First-principles data

SrSnTeSe [Pmm2]; r2SCAN+rVV10; hole mass (along b): 0.058 m_e; hole mass (along c): 0.65 m_e; hole mass (along a): 0.84 m_e
Sr6ZnRu2O12 [C2/m]; r²SCAN; hole mass (along b): 2.5 m_e; hole mass (at 15° from [10−1]): 3.2 m_e; hole mass (at 32° from [101]): 6.6 m_e
CaSe [R3m, no. 160]; r2SCAN+rVV10; hole mass (in the ab plane): 1.8 m_e; hole mass (along c): 0.25 m_e
TcAlSi [P4/nmm]; r²SCAN; hole mass (in the ab plane): 0.38 m_e
Sr2TiO9As2 [Cc, no. 9]; r²SCAN; hole mass (along a): 2.9 m_e; hole mass (normal to the ab plane): 9.6 m_e; hole mass (along b): 9.8 m_e
C8H12CuN18O6 [P-1, no. 2]; r2SCAN+rVV10; hole mass (at 10° from [10−1]): 42 m_e
OsLaO5 [C2/c, no. 15]; r²SCAN; hole mass (along c): 0.64 m_e; hole mass (along b): 1.9 m_e
Cd3TeO6 [R-3, no. 148]; r²SCAN; hole mass (in the ab plane): 3.0 m_e; hole mass (along c): 3.5 m_e
Sc4Y3LaO12 [Pm, no. 6]; r²SCAN; hole mass (along b): 1.0 m_e; hole mass (at 15° from c): 4.0 m_e; hole mass (at 15° from the normal to the bc plane): 4.6 m_e
Na2UBr6 [P-3m1]; r2SCAN+U; hole mass (in the ab plane): 49 m_e; hole mass (along c): 9.6 m_e
CsVOCl4 [C2]; r2SCAN+rVV10; hole mass (along c): 1.6 m_e; hole mass (normal to the bc plane): 6.0 m_e; hole mass (along b): 19 m_e
Ir2MgNa3O6 [C2/m, no. 12]; r²SCAN; hole mass (along b): 8.2 m_e; hole mass (at 10° from a): 11 m_e; hole mass (at 10° from the normal to the ab plane): 42 m_e
AgLiSb2Se4 [P2/m, no. 10]; r²SCAN; hole mass (at 2° from [10−1]): 0.12 m_e; hole mass (at 2° from [101]): 0.69 m_e; hole mass (along b): 1.3 m_e
PuLaRb2Se4 [P2/m, no. 10]; r2SCAN+rVV10; hole mass (along a): 7.8 m_e; hole mass (along b): 11 m_e
C7H13InO2 [P-1, no. 2]; r2SCAN+rVV10; hole mass (at 12° from [10−1]): 1.5 m_e; hole mass (at 14° from [101]): 4.1 m_e; hole mass (at 14° from b): 7.8 m_e
Tc2O7 [Pbca, no. 61]; r2SCAN+rVV10; hole mass (along a): 1.6 m_e; hole mass (along c): 2.5 m_e; hole mass (along b): 38 m_e